[HSE] AgMg2InS4 (space group Cm): theoretical E_gap = 1.73 eV
[DFT-LDA] HfTa2N (space group P4/nmm, tetragonal), compare: mixture: volume V calculated within the local density approximation (LDA) = 14.46 Å³ per atom, LDA-calculated formation enthalpy ΔHf at 0 K = -1.008 eV/atom
[HSE] PtSc7W12O48 (space group P1, triclinic): theoretical smallest direct gap = 2.76 eV
[HSE06 with spin-orbit coupling where it matters, over all directions] Ag2MoO4 (space group Fd-3m, cubic): electron effective mass m* = 1.07 m0
[r2SCAN+rVV10] Cu2InBS4 (space group I-4, tetragonal): enthalpy of formation = -0.52 eV/atom
[r²SCAN] WSiO5 (space group C2/c, monoclinic): theoretical smallest direct gap = 2.89 eV
[r2SCAN+rVV10] Bi2SiO5 (space group Cmc21): theoretical density = 7.97 g/cm^3, E_hull (compound itself excluded from the hull) = 2 meV/atom, cohesive energy of the solid = 5.07 eV/atom
[r²SCAN] CaSb4O8 (space group P-1, triclinic): K0 = 66 GPa
[r2SCAN+rVV10] Sr4BiAsO (space group I4mm, tetragonal): theoretical density = 5.23 g/cm^3, E_hull (compound itself excluded from the hull) = -1 meV/atom, cohesive energy of the solid = 4.13 eV/atom
[the study of a defect in HSE06 (with r2SCAN+rVV10's lattice and size correction)] MoSeS (space group P-3m1, trigonal), Br dopant on a S site: depth of the deepest CTL from the closest band edge (HSE06 hybrid functional) = 0.48 eV, EC − ED for Br (HSE06) = 0.48 eV
[r2SCAN+rVV10] AgSn2Te3 (space group P-3m1, trigonal): average volume per atom = 28.6 Å³ per atom
[r2SCAN+rVV10] BaGa2SiSe6 (space group P1), (110) surface: surface energy = 0.52 J/m^2
[r²SCAN] NiAs-type TiS, N interstitial defect: interstitial nitrogen binding energy = -1.08 eV, effective volume of one added nitrogen atom = 12.2 Å³, M_tot(host cell + one N atom) − M_tot(host cell) = 2.51 μB
[HSE] BiInS2 (space group P21/m, monoclinic): theoretical smallest direct gap = 0.25 eV, theoretical band-gap energy (incl. SOC) = 0.00 eV, theoretical density = 6.00 g/cm^3, E_hull (compound itself excluded from the hull) = 24 meV/atom
[r2SCAN+U] (111)-oriented ZnMo2O4 surface (space group Fd-3m, cubic): adsorption energy E_ads of NH3 on a surface metal or metalloid cation = -1.72 eV
[r²SCAN] SrNb2O4 (space group Pmmn, orthorhombic), treated as non-magnetic: theoretical E_gap = 1.32 eV
[r²SCAN] PrAsO4 (space group I41/a, tetragonal): average volume per atom = 13.0 Å³ per atom
[the study of a defect (r2SCAN+rVV10, against HSE06's band edges)] ordered In0.75Al0.25As (space group P-43m, cubic), Zn interstitial defect: defect formation enthalpy at mid-gap EF under the growth conditions most favourable to the defect = 1.12 eV, midgap interstitial formation energy E_form relative to the elemental phase = 1.12 eV
[HSE] GdBiBr6 (space group C2, monoclinic): theoretical E_gap = 4.36 eV
[r²SCAN] Ta2Ru3Sn2 (space group R3m, rhombohedral): net magnetic moment μ = 0.00 μ_B/atom
[r2SCAN, against HSE06's band edges] Mg2Ni3O8 (space group C2/m, monoclinic), Ru dopant on a Ni site: donor CTL below the CB minimum = 0.96 eV, min(ET − EV, EC − ET) for the deepest defect level = 0.96 eV, defect PL peak position = 1.46 eV, classical energy barrier to non-radiative capture at the defect = 2.66 eV
[r2SCAN+rVV10] (111)-oriented CNSOF5 surface (space group Pnma, orthorhombic): surface energy = 0.10 J/m^2
[r2SCAN+rVV10] mu-Nb7Fe6: maximum on-site magnetic moment = 2.41 μB, saturation magnetic polarisation Js = 0.00 T, spin polarization ratio at the Fermi energy (absolute value) = 0.00 %, energy by which FM order is favored over the best competing order = -55 meV per magnetic atom
[r²SCAN] InGaN2 (space group Pmc21), (110) surface: surface energy = 1.52 J/m^2
[r2SCAN+U] Ca7Ni12TiO32 (space group Cm): shear modulus G = 58 GPa, Young's modulus of elasticity = 154 GPa
[r²SCAN] RhZr32Te31 (space group Cm, monoclinic): enthalpy of formation = -0.98 eV/atom
[derived from a search for surface states (r2SCAN)] AlGeO3 (space group P-31m): semilocal Eg(surface)/Eg(bulk) = 0.00 %
[r²SCAN] Co2Si (space group Pnma, orthorhombic): enthalpy of formation = -0.32 eV/atom [measured: formation enthalpy = -27.6 kcal/mol, or -0.399 eV/atom (298 K, listed as formation energy)]
[r2SCAN+U] CuNiMnO4 (space group Imma) (remark: the magnetic order is undecided): maximum on-site magnetic moment = 2.66 μB, saturation magnetic polarisation Js = 0.00 T, energy by which FM order is favored over the best competing order = -57 meV per magnetic atom
[r²SCAN] CaZr(BO3)2 (space group R-3): enthalpy of formation = -3.17 eV/atom
[r²SCAN] orthorhombic perovskite SrZrO3 (space group Pnma, orthorhombic), treated as non-magnetic: enthalpy of formation = -3.59 eV/atom [measured: SrZrO3 (Pnma): formation enthalpy = -1767.3 kJ/mol (298 K)]
[r²SCAN] YSc3Ni4 (space group R-3m, rhombohedral): enthalpy of formation = -0.41 eV/atom